DFT results

- a-GaZnO (Ga:Zn = 2:1), Ga atom (neighbours O at 1.86, 1.87, 1.87 and 1.88 Å; nearest metal Zn at 2.83 Å; 4.24 Å from the defect) at an O vacancy holding one H (charge 0; as H on metal; the missing O was bonded to 2 Ga and 1 Zn; nearest metals Zn at 1.7 Å, Ga at 1.8 Å, Ga at 2.2 Å, Zn at 3.8 Å and Zn at 3.8 Å): r2SCAN meta-GGA (remark: a learned potential made the glass; the structure isn't a minimum in HSE06; it may ionize in a larger cell; this form is never the stable one in HSE06) site-projected s spin magnetisation (PAW sphere) 0.007 electrons, α minus β p-electron population in the atom's PAW sphere 0.004 electrons, on-site d spin population (PAW sphere) 0.001 electrons
- α-cristobalite SiO2(101) with 4.9 single Si-OH groups per nm², etch step (*NH)2(*O)SiF + HF(g) + NH3(g) → (*NH)(*O)SiF2···*NH2 + NH3(g) (HF adding across the Si-N back bond, with NH3 as the proton's relay; NH in place of two of the site's O neighbours), surface unit cell of 1.63 nm²: r2SCAN+rVV10 (remark: the saddle covers only a later part of the step) zero-point vibrational energy correction to the barrier from the adsorbed state -0.03 eV, ZPE correction to the transition-state energy (vs. separated reactants) 0.17 eV